Relaxed structures from a DFT study of Cl substituting for Cu at the coincidence interface of Al-terminated θ-CuAl2(001) with Ta-terminated WC-type TaN(0001)

They can include metastable forms and reference structures, such as a clean host or a free molecule. Learned potentials proposed many of the starting structures, and made any amorphous part.

A slab (Al62Cu31N45Ta60), relaxed in r2SCAN with the first 48 atoms held:
198
Lattice="6.0007 6.0007 0 -12.0015 6.0007 0 0 0 35.52" pbc="T T F"
N 1.68 2.054 13.746
N -9.531 5.256 13.701
N -1.928 5.659 13.749
N 5.671 6.046 13.747
N -4.745 6.469 13.737
N -7.523 7.259 13.728
N -5.535 9.249 13.729
N -1.137 2.862 13.8
N -3.934 3.651 13.75
N 3.668 4.057 13.757
N -6.737 4.447 13.77
N 0.883 4.844 13.791
N 2.879 6.842 13.792
N 0.071 7.654 13.776
N -2.721 8.462 13.771
Ta -2.366 4.076 15.233
Ta -5.137 4.861 15.187
Ta -7.973 5.676 15.172
Ta -0.339 6.023 15.22
Ta -10.721 6.429 15.155
Ta -3.154 6.846 15.186
Ta 1.687 8.048 15.224
Ta -8.712 8.436 15.191
Ta -3.969 9.682 15.174
Ta -6.727 10.421 15.196
Ta -1.525 1.22 15.271
Ta 0.488 3.234 15.269
Ta 2.478 5.23 15.32
Ta -5.948 7.657 15.251
Ta -1.124 8.832 15.311
Cu -6.841 4.748 17.242
Cu -3.059 8.53 17.239
Cu -9.945 7.494 17.337
Cu -5.804 11.642 17.342
Cu -2.603 2.602 17.419
Cu -0.912 4.29 17.423
Al -4.739 3.614 17.632
Al -9.335 5.018 17.601
Al -1.927 6.425 17.613
Al -4.758 6.456 17.589
Al 0.818 6.852 17.598
Al -8.035 9.699 17.561
Al -7.471 7.071 17.698
Al -5.394 9.16 17.7
Al -0.283 1.967 17.804
Al 1.44 4.119 17.8
Al 3.557 6.237 17.795
Al -1.16 8.836 18.72
Ta -1.534 1.257 6.513
Ta 0.467 3.257 6.513
Ta -2.331 4.054 6.514
Ta -5.13 4.853 6.507
Ta 2.467 5.257 6.514
Ta -7.932 5.655 6.5
Ta -0.331 6.055 6.515
Ta -10.735 6.458 6.503
Ta -3.13 6.854 6.507
Ta -5.932 7.655 6.5
Ta 1.669 8.055 6.515
Ta -8.734 8.458 6.504
Ta -1.129 8.854 6.508
Ta -3.931 9.655 6.5
Ta -6.734 10.458 6.504
N 1.665 2.059 7.98
N -1.133 2.856 7.989
N -3.932 3.654 7.987
N 3.665 4.059 7.981
N -6.732 4.454 7.979
N 0.868 4.856 7.99
N -9.534 5.257 7.973
N -1.931 5.655 7.987
N 5.665 6.059 7.98
N -4.732 6.455 7.978
N 2.867 6.856 7.99
N -7.534 7.258 7.973
N 0.069 7.655 7.988
N -2.731 8.455 7.979
N -5.534 9.258 7.973
Ta -1.528 1.251 9.416
Ta 0.472 3.252 9.415
Ta -2.326 4.05 9.414
Ta -5.126 4.849 9.405
Ta 2.473 5.251 9.417
Ta -7.927 5.65 9.396
Ta -0.326 6.05 9.416
Ta -10.729 6.452 9.399
Ta -3.126 6.85 9.405
Ta -5.927 7.651 9.397
Ta 1.674 8.05 9.416
Ta -8.729 8.453 9.401
Ta -1.125 8.849 9.409
Ta -3.927 9.65 9.396
Ta -6.729 10.452 9.401
N -9.531 5.253 10.846
N 1.668 2.058 10.859
N -1.131 2.853 10.878
N -3.93 3.651 10.87
N 3.667 4.057 10.863
N -6.73 4.449 10.861
N 0.871 4.853 10.88
N -1.928 5.653 10.87
N 5.666 6.056 10.86
N -4.731 6.454 10.858
N 2.87 6.853 10.88
N -7.53 7.255 10.851
N 0.07 7.653 10.875
N -2.726 8.454 10.861
N -5.532 9.254 10.851
Ta -1.529 1.252 12.337
Ta 0.471 3.251 12.336
Ta -2.327 4.05 12.325
Ta -5.129 4.849 12.311
Ta 2.473 5.251 12.339
Ta -7.926 5.649 12.295
Ta -0.324 6.051 12.329
Ta -10.731 6.454 12.293
Ta -3.126 6.852 12.311
Ta -5.928 7.652 12.303
Ta 1.672 8.048 12.329
Ta -8.728 8.453 12.305
Ta -1.126 8.85 12.333
Ta -3.925 9.65 12.295
Ta -6.73 10.452 12.305
Cu -9.148 8.403 19.311
Cu -6.696 10.85 19.328
Cu -3.764 1.968 19.351
Cu -6.264 5.213 19.439
Cu -0.303 5.451 19.356
Cu -3.531 7.9 19.433
Al -2.241 3.913 19.915
Al -10.585 6.277 19.883
Al -1.483 1.103 20.391
Al 0.54 3.14 20.389
Al -7.384 7.158 20.616
Al -5.463 9.096 20.605
Al -2.671 10.265 20.591
Al -5.495 3.125 20.746
Al 3.445 4.271 20.713
Al -4.226 5.868 20.71
Al 1.575 6.108 20.729
Al -1.441 7.188 20.769
Cu -9.491 8.053 21.609
Cu -3.416 2.189 21.716
Cu -0.514 5.116 21.727
Cu -6.391 11.19 21.705
Cu -6.53 5.135 21.803
Cu -3.504 8.103 21.809
Al 0.531 1.2 22.848
Al -1.379 3.093 22.831
Al 1.59 4.191 22.778
Al -7.373 9.123 22.848
Al -8.62 6.035 22.919
Al -5.533 7.138 22.927
Al -4.471 4.222 23.028
Al -2.533 6.068 23.01
Al 3.568 6.122 22.965
Al 0.467 7.181 22.995
Al -1.501 9.063 22.988
Al -4.504 10.097 23
Cu -9.373 8.151 23.992
Cu -3.4 2.186 24.096
Cu -6.58 5.095 24.201
Cu -0.455 5.063 24.231
Cu -6.407 11.233 24.195
Cu -3.534 8.084 24.293
Cu -5.901 8.692 24.893
Al -2.814 10.329 25.135
Al -5.582 3.008 25.292
Al 1.254 3.516 25.324
Al -2.847 4.455 25.291
Al 1.652 6.18 25.282
Al -1.482 7.126 25.305
Al -8.09 9.895 25.436
Cu -1.1 2.824 25.45
Al -4.848 6.26 25.54
Al -10.773 6.794 25.521
Al -7.787 6.958 25.499
Al 4.468 6.5 26.062
Cu -5.334 10.586 26.402
Cu -3.385 2.197 26.487
Cu -6.771 4.937 26.697
Al -0.431 5.04 26.823
Al -3.945 8.478 26.877
Al -6.713 8.55 27.418
Cu 0.467 2.786 27.489
Al -1.298 8.685 27.534
Al -4.639 4.014 27.643
Al 2.198 4.637 27.65
Al -2.795 6.079 27.643
Al -9.097 5.178 27.671
Al -9.295 7.909 27.721
Al 0.846 7.145 27.877
Cu 4.647 4.834 27.992
Al -1.913 3.329 28.153
Al 0.398 0.496 28.279
Al -5.385 6.484 28.264
Al 3.403 6.84 28.667
Al -5.102 9.953 29.053

A slab (Al62ClCu30N45Ta60), relaxed in r2SCAN with the first 48 atoms held:
198
Lattice="6.0007 6.0007 0 -12.0015 6.0007 0 0 0 35.52" pbc="T T F"
N 1.68 2.054 13.746
N -9.531 5.256 13.701
N -1.928 5.659 13.749
N 5.671 6.046 13.747
N -4.745 6.469 13.737
N -7.523 7.259 13.728
N -5.535 9.249 13.729
N -1.137 2.862 13.8
N -3.934 3.651 13.75
N 3.668 4.057 13.757
N -6.737 4.447 13.77
N 0.883 4.844 13.791
N 2.879 6.842 13.792
N 0.071 7.654 13.776
N -2.721 8.462 13.771
Ta -2.366 4.076 15.233
Ta -5.137 4.861 15.187
Ta -7.973 5.676 15.172
Ta -0.339 6.023 15.22
Ta -10.721 6.429 15.155
Ta -3.154 6.846 15.186
Ta 1.687 8.048 15.224
Ta -8.712 8.436 15.191
Ta -3.969 9.682 15.174
Ta -6.727 10.421 15.196
Ta -1.525 1.22 15.271
Ta 0.488 3.234 15.269
Ta 2.478 5.23 15.32
Ta -5.948 7.657 15.251
Ta -1.124 8.832 15.311
Cu -6.841 4.748 17.242
Cu -3.059 8.53 17.239
Cu -9.945 7.494 17.337
Cu -5.804 11.642 17.342
Cu -2.603 2.602 17.419
Cu -0.912 4.29 17.423
Al -4.739 3.614 17.632
Al -9.335 5.018 17.601
Al -1.927 6.425 17.613
Al -4.758 6.456 17.589
Al 0.818 6.852 17.598
Al -8.035 9.699 17.561
Al -7.471 7.071 17.698
Al -5.394 9.16 17.7
Al -0.283 1.967 17.804
Al 1.44 4.119 17.8
Al 3.557 6.237 17.795
Al -1.16 8.836 18.72
Ta -1.534 1.257 6.513
Ta 0.467 3.257 6.513
Ta -2.331 4.054 6.514
Ta -5.13 4.853 6.507
Ta 2.467 5.257 6.514
Ta -7.932 5.655 6.5
Ta -0.331 6.055 6.515
Ta -10.735 6.457 6.503
Ta -3.13 6.854 6.507
Ta -5.932 7.655 6.5
Ta 1.67 8.055 6.515
Ta -8.734 8.458 6.504
Ta -1.129 8.854 6.508
Ta -3.931 9.655 6.5
Ta -6.734 10.458 6.504
N 1.665 2.059 7.98
N -1.133 2.856 7.989
N -3.932 3.654 7.987
N 3.666 4.058 7.981
N -6.732 4.454 7.979
N 0.868 4.856 7.99
N -9.534 5.257 7.973
N -1.931 5.655 7.987
N 5.665 6.059 7.98
N -4.732 6.455 7.978
N 2.868 6.856 7.99
N -7.534 7.257 7.973
N 0.069 7.655 7.988
N -2.731 8.455 7.979
N -5.534 9.258 7.973
Ta -1.528 1.251 9.416
Ta 0.472 3.252 9.415
Ta -2.326 4.05 9.414
Ta -5.126 4.849 9.405
Ta 2.473 5.251 9.417
Ta -7.927 5.65 9.396
Ta -0.326 6.05 9.416
Ta -10.729 6.452 9.398
Ta -3.125 6.85 9.405
Ta -5.927 7.651 9.397
Ta 1.674 8.05 9.416
Ta -8.729 8.452 9.401
Ta -1.125 8.849 9.409
Ta -3.927 9.65 9.396
Ta -6.729 10.452 9.401
N -9.531 5.253 10.846
N 1.668 2.058 10.859
N -1.13 2.853 10.879
N -3.93 3.651 10.87
N 3.667 4.057 10.863
N -6.73 4.449 10.861
N 0.871 4.853 10.88
N -1.928 5.653 10.87
N 5.666 6.056 10.86
N -4.731 6.454 10.858
N 2.871 6.853 10.88
N -7.53 7.255 10.851
N 0.07 7.653 10.875
N -2.726 8.454 10.862
N -5.531 9.254 10.851
Ta -1.528 1.252 12.337
Ta 0.471 3.251 12.336
Ta -2.327 4.05 12.325
Ta -5.129 4.849 12.31
Ta 2.473 5.251 12.34
Ta -7.926 5.649 12.295
Ta -0.324 6.051 12.329
Ta -10.73 6.453 12.293
Ta -3.126 6.852 12.31
Ta -5.928 7.652 12.303
Ta 1.673 8.048 12.329
Ta -8.728 8.453 12.305
Ta -1.126 8.85 12.333
Ta -3.925 9.65 12.295
Ta -6.73 10.452 12.305
Cu -3.779 1.963 19.341
Cu -9.144 8.403 19.319
Cu -6.724 10.832 19.299
Cu -6.302 5.26 19.439
Cu -0.331 5.447 19.378
Cu -3.534 8.023 19.474
Al -2.296 3.953 19.871
Al -10.614 6.307 19.874
Al -1.498 1.148 20.35
Al 0.533 3.182 20.413
Al -8.664 4.34 20.619
Al -7.376 7.214 20.65
Al -5.525 3.126 20.719
Al 3.394 4.307 20.683
Al -4.238 5.983 20.677
Al -5.453 9.161 20.651
Al 1.525 6.132 20.757
Al -1.466 7.209 20.786
Cu -9.484 8.113 21.644
Cu -6.416 11.242 21.613
Cu -3.43 2.213 21.696
Cu -0.549 5.135 21.772
Cu -6.492 5.182 21.804
Cu -3.493 8.177 21.882
Al 0.47 1.262 22.747
Al -4.361 4.249 22.807
Al 1.546 4.205 22.895
Al -8.565 6.085 22.946
Al 3.484 6.162 22.878
Al -7.417 9.172 22.861
Al -1.42 3.14 22.953
Al -5.532 7.241 23.005
Al 0.448 7.168 23.041
Al -1.467 9.115 22.978
Al -2.536 6.14 23.078
Al -4.49 10.199 23.069
Cu -6.523 11.273 24.028
Cu -3.482 2.243 24.067
Cu -9.434 8.186 24.061
Cu -6.354 5.083 24.172
Cu -0.484 5.147 24.292
Cu -3.52 8.211 24.369
Cu -5.924 9.025 24.935
Al 0.561 3.017 25.132
Al -10.573 6.204 25.103
Al -8.497 4.359 25.26
Al 1.688 5.968 25.283
Al -7.515 7.089 25.262
Al -1.52 1.077 25.368
Al 3.747 4.107 25.37
Al -4.121 4.51 25.432
Al -0.127 8.643 25.448
Cu -1.856 3.547 25.671
Al -2.077 6.627 25.685
Al -4.871 7.026 26.151
Cu -3.78 2.152 26.359
Cu -6.348 5.097 26.551
Cu -9.429 7.902 26.641
Cu -4.204 9.344 26.733
Al -0.336 4.893 27.038
Al -6.648 9.005 27.423
Al 0.207 1.814 27.519
Al 2.098 4.106 27.455
Al -10.114 5.615 27.657
Al 4.133 5.926 27.827
Al -2.874 5.207 27.927
Al -1.979 9.874 27.928
Al -7.726 6.665 28.038
Al -5.101 3.372 28.076
Al 1.576 6.643 28.118
Al -0.976 7.311 28.111
Al -2.223 2.664 28.215
Al -3.562 7.734 28.497
Al -5.408 5.889 28.868
Cl -6.941 10.439 29.37
